1. amorphous SiO2 with 4.1×10¹⁴ OH/cm², bis(ethylcyclopentadienyl)ruthenium adsorbed on a full inhibitor layer of trimethoxy(phenyl)silane (bound by SiPh(OMe)3 + H* → SiC8H11O2* + CH4O; 2.1 per nm²), simulation cell cross-section 1.45 nm²: transition-state theory on HSE06-D3(BJ)//r²SCAN+rVV10 (remark: not checked against measurements; one patch of a glass that a learned potential made; the slab has a lower form; with estimated vibrations) Arrhenius activation energy E_a,des for desorption of the intact molecule, T = 250 °C 0.65 eV, log10(k_des/s⁻¹) for molecular desorption at 150 °C 10.4, log10(k_des/s⁻¹) for molecular desorption at 250 °C 12.0, log10(k_des/s⁻¹) for molecular desorption at 350 °C 12.9
2. decomposition of adsorbed CH3N(CH)CH to adsorbed CH3NCH and adsorbed CH on Al/Rh-terminated RhAl(110): rev-vdW-DF2 d(C–N) at the transition state for the bond being cleaved 2.02 angstrom, ν_imag of the transition state (magnitude, slab frozen) 342 cm⁻¹, q_ads(TS), net Bader charge -0.79 e, zero-point vibrational energy correction to the forward reaction barrier -0.11 eV
3. monoclinic hafnium oxide (P2_1/c, #14), P_O, charge +2, spin 1/2, on the O site with 3 Hf at a mean 2.08 Å, about C1 symmetry, nucleus: O with 1 P at 1.69 Å and 3 Hf at 2.20 to 2.26 Å, 1.69 Å from the atom with the most spin: DFT-HSE06 (remark: this charge is never the stable one) smallest-magnitude principal value of the ¹⁷O hyperfine tensor -3.63 MHz, intermediate-magnitude principal value of the ¹⁷O hyperfine tensor -5.20 MHz, oxygen-17 hyperfine interaction tensor eigenvalue farthest from zero -37.9 MHz, core contribution to the ¹⁷O Fermi contact term 8.09 MHz
4. a free-standing (001) film of 6 cation layers cut from polar orthorhombic (Pca21) ZrO2, polar axis c, with 4 H2O taken up on each face and 1 × (H⁺ taken off on the positive face and H⁺ added on the negative face) per 27 Å² cell: r²SCAN+rVV10 (remark: the same calculation in HSE06 missed its lab check; some molecules are loosely bound and turn easily; sensitive to the arrangement of H; the k-mesh can miss a band edge) ionisation energy I from bulk E_v at the surface with positive bound charge 6.55 eV, ionization energy from the bulk VBM at the negative polar surface 6.78 eV
5. AlCl3 adsorbate on a fluorinated α-Al2O3(0001) slab, 15.3 bridging F atoms/nm², molecularly adsorbed at 0.73 per nm²: RPA+rSE@PBEsol//r²SCAN+rVV10 (remark: not checked against measurements; counts from the monomer, though the vapour can be largely dimers) ΔE_ads (negative means binding) -0.33 eV
6. metal-ferroelectric-metal stack of (111)-oriented Pca2_1 Hf0.5Zr0.5O2 and Si-terminated CoSi2(111) at zero bias, 6 cation planes thick, ordered alloy, fluorite-type CoSi2 strained to fit the film, abrupt single-domain model, polarization counted from cubic fluorite, at the interface that the polarization points away from: r²SCAN+rVV10 (remark: not checked against measurements) areal density of Zr(film)–Co(electrode) contacts 4.4 per nm², length of the shortest contact between zirconium in the film and cobalt in the electrode 3.26 angstrom, mean contact distance between the film's zirconium and the electrode's cobalt atoms 3.41 angstrom
7. clean copper (111) surface, reaction [C8H17S]* + Hf(NMe2)4 → NMe2* + [C8H17S]Hf(NMe2)3 (Hf(NMe2)4 = tetrakis(dimethylamido)hafnium) at a full inhibitor layer of 1-octanethiol (bound by OctSH → C8H17S* + ½ H2; 6.1 per nm²), less one molecule per cell,, surface cell area 1.48 nm², p = 10 Pa: transition-state theory on rev-vdW-DF2//r²SCAN+rVV10 (remark: not checked against measurements; from a constrained structure, not a true saddle; with estimated vibrations) decadic logarithm of the rate coefficient in s⁻¹ for reaction out of the adsorbed state at 250 °C -49.6
8. aqueous cleavage of the Si-O bond of Si(OH)2F-OSiH3 (a cluster model of SiO2) by water (helped by acetic acid), extra explicit waters: 3, etchant: 1 M, mechanism: associative: ωB97M-V/SMD//B3LYP-D4 (remark: this method missed its lab check) reactant complex (RC) electronic energy relative to infinitely separated reactants -52.4 kJ mol⁻¹, ΔE‡_el (separated reactants → TS1, Si-O bond formation) -27.2 kJ mol⁻¹, electronic energy of adduct IM1 with respect to the separated reactants -39.5 kJ mol⁻¹, electronic energy change from the isolated reactants to transition state 2 (2 transfers of hydrogen) -11.5 kJ mol⁻¹, E_el(INT2, adduct) − E_el(separated reactants) -21.4 kJ mol⁻¹, electronic energy of the third saddle point (H transfer) relative to the separated-reactant limit -13.7 kJ mol⁻¹
9. HF-induced Si–N scission of Si(OSiH3)2(OH)-NHSiH3 (SiON cluster model) in water, extra explicit waters: 3, etchant: 1 M, mechanism: associative: ωB97M-V/SMD//B3LYP-D4 (remark: this method missed its lab check) electronic energy of the post-reaction complex with respect to the separated reactants -72.6 kJ mol⁻¹
10. cubic nickel monoaluminide (Pm-3m, #221), single Ni self-diffusion hop by the vacancy mechanism, jump vector (1, 0, 0) in fractional coordinates, jump length 2.86 Å: DFT-PBEsol (remark: not checked against measurements) forward hop barrier 2.67 eV
11. Ca/Si co-doped zinc-blende GaN (25% Ca and 25% Si, as fractions of cation sites), relaxed lattice parameters and positions (zero stress), one Ga24Ca12Si12N48 SQS, no configurational averaging: HSE06 on r²SCAN+rVV10 geometries (remark: not checked against measurements) energy above the wurtzite phase 85.7 meV per formula unit
12. gas-phase dissociation GaMe2(NEt2)⁻ → GaMe2⁻ + NEt2: ωB97M-V//ωB97X-D3(BJ) (remark: not checked against measurements; the ion is at best metastable) energy change on dissociation at 0 K 2.13 eV
13. neutral complex [Ta(H2P2O7)(OH)3(H2O)] in water, distorted octahedral, singlet, ligand bound by 2 phosphoryl O, protonated at phosphoryl O ×2; ligand, in any protonation state: pyrophosphate: B3LYP-D4/C-PCM with no outer waters O-H bond distance (most positive H) 0.975 angstrom, ZPE correction 307.1 kJ mol⁻¹, co-ordination number of the tantalum centre 6
14. e + Al(NH2)2 → NH2 + Al(NH2)+ + 2e (dissociative ionization, gas phase): ωB97M-V//ωB97X-D3(BJ) (remark: not checked against measurements) minimum energy thermochemically required for the reaction at 0 K 10.95 eV
15. bare W(110), reaction Ru(EtCp)2 → C14H17Ru* + H* (by C-H scission; Ru(EtCp)2 = bis(ethylcyclopentadienyl)ruthenium) at a full inhibitor layer of butanethiol (bound by BuSH → C4H9* + S* + ½ H2; 2.7 per nm²), 1.48 nm² cell, gas at 10 Pa: transition-state theory on r²SCAN+rVV10 (remark: not checked against measurements; an unconfirmed saddle; assumes that the H is carried off; the inhibitors move aside, over an unknown barrier; with estimated vibrations) lg(r_net / s⁻¹) per site, competing pathways excluded, T = 150 °C -7.1, lg(r_net / s⁻¹) per site, competing pathways excluded, T = 250 °C -6.1, lg(r_net / s⁻¹) per site, competing pathways excluded, T = 350 °C -5.4
16. InGaZnO4 in a low-density amorphous state at 4.75 g/cm³, O atom (neighbours Zn at 1.97 Å (which has 3 O), Zn at 2.04 Å (4 O), In at 2.20 Å (6 O), In at 2.25 Å (6 O); 3.54 Å from the defect) at an O vacancy holding one H (charge 0; as H on metal; the missing O was bonded to 1 In, 1 Ga and 1 Zn; nearest metals In at 1.8 Å, Zn at 2.0 Å, Ga at 2.3 Å, In at 3.7 Å and Zn at 4.1 Å): HSE06 on r²SCAN geometries (remark: a learned potential made the glass; this form is never the stable one in HSE06) s-like net spin within the atom's PAW radius 0.002 electrons, n_p↑ − n_p↓ within the atomic PAW sphere 0.020 electrons